SrGa6 (space group P4/mmm), Hg substituting for Ga (3-fold site), 1 in 24
functional: HISS
DOS within ~0.4 eV of EF: 0.240 states/eV per atom

TaMoRu3Pt3 (space group #187), Cu_Pt center, 1 in every 9 substituted
functional: DFT-LDA
DOS within ~0.4 eV of EF: 0.641 states/eV per atom

LaYSc6 (space group #187), Zr_Sc center (site 2 of 2), 16.7% Zr doping
functional: HSE06 hybrid DFT
DOS within ~0.4 eV of EF: 1.230 states/eV per atom

Li2CaAg2As2 (space group #166), neutral v_Ag center, 28-site supercell
functional: r2SCAN meta-GGA
DOS within ~0.4 eV of EF: 0.130 states/eV per atom

VRuCoNi (space group #47), Ag_Ru center, 12.5% Ag doping
functional: DFT (PBEsol)
DOS within ~0.4 eV of EF: 0.928 states/eV per atom
spin polarisation near the Fermi level: -4.98 %
total magnetic moment per cell: 3.791 μB
maximum spin magnetic moment on a single atom: 0.534 μB

Mo3Cu4Al4 (space group Cm), Au substituting for Cu (site 4 of 4), 1 in 12
functional: HSE12s+SOC
DOS within ~0.4 eV of EF: 0.361 states/eV per atom

WVO4 (space group #109)
functional: r2SCAN meta-GGA
DOS within ~0.4 eV of EF: 0.353 states/eV per atom

V5Al4 (space group #139)
functional: DFT (PBEsol)
DOS within ~0.4 eV of EF: 0.682 states/eV per atom

Sc7As2Te2 (space group #44)
functional: BEEF-vdW
remark: doubtful: the average over energy may be far from the value at the Fermi level itself, and can even change the other way
DOS within ~0.4 eV of EF: 1.023 states/eV per atom

ordered Sn0.2Ge0.8 (space group #8), neutral v_Ge center (site 6 of 8), 30-site supercell
functional: HSEsol
DOS within ~0.4 eV of EF: 0.155 states/eV per atom

CaNi4Sn2 (space group #140), Ga_Sn center, 1 in every 8 substituted
functional: AM05
DOS within ~0.4 eV of EF: 0.731 states/eV per atom

La4Pt (space group I4/m), Ag substituting for Pt, 1 in 5
functional: HSE06 hybrid DFT
DOS within ~0.4 eV of EF: 1.060 states/eV per atom

Na16Ba6N (space group Im-3m)
functional: r2SCAN+D4
DOS within ~0.4 eV of EF: 0.742 states/eV per atom

Ca2RuGa (space group #160)
functional: HSE03
DOS within ~0.4 eV of EF: 0.576 states/eV per atom

Sr2AuZn4Al3 (space group P-4m2)
functional: DFT (PBEsol)
DOS within ~0.4 eV of EF: 0.433 states/eV per atom

Mg2Ga (space group #190)
functional: HSE06 hybrid DFT
remark: doubtful
DOS within ~0.4 eV of EF: 0.261 states/eV per atom

Sc2Ni9Ga (space group #123), Zn_Ni center (site 3 of 4), 1 in every 36 substituted
functional: DFT (PBEsol)
DOS within ~0.4 eV of EF: 0.915 states/eV per atom
spin polarisation near the Fermi level: -18.43 %
maximum spin magnetic moment on a single atom: 0.308 μB

MgFe6P4 (space group #187), As_P center (6-fold site), 1 in every 12 substituted
functional: HSE06 hybrid DFT
DOS within ~0.4 eV of EF: 0.286 states/eV per atom

indium(III) telluride (In2Te3) (space group #167)
functional: BLYP
remark: doubtful
DOS within ~0.4 eV of EF: 0.339 states/eV per atom

PtPdNi6 (space group #123), Mn_Pd center, 1 in every 4 substituted
functional: r2SCAN meta-GGA
DOS within ~0.4 eV of EF: 1.000 states/eV per atom
spin polarisation near the Fermi level: -68.46 %
total magnetic moment per cell: 25.26 μB
maximum spin magnetic moment on a single atom: 3.717 μB

YAu5 (space group #216), neutral v_Au center (6-fold site), 24-site supercell
functional: r2SCAN+SOC
DOS within ~0.4 eV of EF: 0.429 states/eV per atom

SrPd12 (space group Immm), Cd substituting for Pd (site 2 of 3), 1 in 24
functional: DFT (PBEsol)
remark: doubtful: it relaxed to a cell whose proportions differ from the given one's by over 8%
DOS within ~0.4 eV of EF: 1.215 states/eV per atom

Cs2BiF6 (space group #164)
functional: MS0
remark: doubtful: the average over energy may be far from the value at the Fermi level itself, and can even change the other way
DOS within ~0.4 eV of EF: 0.305 states/eV per atom

pyrite iridium oxide, Pd_Ir center, 1 in every 16 substituted
functional: MS-PBEl
DOS within ~0.4 eV of EF: 0.600 states/eV per atom

Hf6RuIn2 (space group P-62m)
functional: BEEF-vdW
DOS within ~0.4 eV of EF: 1.042 states/eV per atom

NbW3Se6Te2 (space group #156), S_Te center (site 1 of 2), 1 in every 8 substituted
functional: r2SCAN+rVV10
DOS within ~0.4 eV of EF: 0.246 states/eV per atom

CuCdZn2O4 (space group #156), F_O center (next to 3 Cd and 1 Cu), 6.25% F doping
functional: DFT (PBEsol)
DOS within ~0.4 eV of EF: 0.351 states/eV per atom
total magnetic moment per cell: 0.000 μB
maximum spin magnetic moment on a single atom: 0.002 μB

SrAuP (space group #47), Te_P center, 12.5% Te doping
functional: DFT (PBEsol)
DOS within ~0.4 eV of EF: 0.241 states/eV per atom

W4Mn5Cr3Ge2Si2 (space group #42)
functional: HSE06 hybrid DFT
DOS within ~0.4 eV of EF: 0.484 states/eV per atom

Ba4LaSn3O12 (space group Im-3m), neutral Ar interstitial, 40-atom cell
functional: HSE06 hybrid DFT
DOS within ~0.4 eV of EF: 0.457 states/eV per atom

L12 TiPd3, Sc_Ti center, 25% Sc doping
functional: r2SCAN meta-GGA
remark: doubtful: the average over energy may be far from the value at the Fermi level itself, and can even change the other way
DOS within ~0.4 eV of EF: 0.235 states/eV per atom

Ca2VIr3 (space group #194), neutral Va_Ca center, 36-site supercell
functional: DFT (PBEsol)
DOS within ~0.4 eV of EF: 0.771 states/eV per atom